Formula, Case, Method, Remark, "Energy to release H into an interstitial site 4.8 Å into GaN, Fermi level mid-gap in GaN [eV]", "Energy gained by moving H from an interstitial site 4.8 Å into GaN to the bound site, EF at the conduction-band edge of GaN [eV]"
Ga vacancy with added H near the interface of SiO2 on the polar faces of GaN, "Ga-face GaN(0001)/SiO2, interface no. 1, 3.3 Å on the GaN side", HSE06 hybrid DFT, one site in one model; not checked against measurements, 3.62, 3.51